Calculated properties

amorphous InGaZnO4, Zn atom (bonded to 5 O; 3.91 Å from the defect) at an O vacancy (charge 0; the missing O was bonded to 1 In and 3 Zn; nearest metals Zn at 1.7 Å, Zn at 1.9 Å, In at 2.0 Å, Zn at 2.5 Å and Ga at 3.5 Å)
functional: DFT-r2SCAN
remark: not checked against measurements; a learned potential made the glass; it may ionize in a larger cell; with the core hole its sign may differ
initial-state Zn 1s binding-energy shift (relative to its element's mean in the defect-free film): -0.11 eV
initial-state Zn 1s binding-energy shift (relative to the same atom without the defect): -0.08 eV